vdW-DF-cx gives a two-dimensional (2D) nanosheet of MoTe2 (two monolayers stacked with a 180° twist, tellurium above tellurium) an electron affinity of 3.9 eV.